Simulation summary

When titanium germanide (TiGe) (#194) is calculated with vdW-DF-C09, the cell volume per atom is 17.7 Å^3/atom.